[r2SCAN+rVV10] orthorhombic TlAlTe2 (Immm, No. 71): net spin moment = 0.0 μB per atom
[r²SCAN] Ca3BN3 (P4/mmm): ρ_calc = 2.82 g cm⁻³, formation energy with respect to competing phases = -53 meV atom⁻¹, E_coh per atom = 5.10 eV atom⁻¹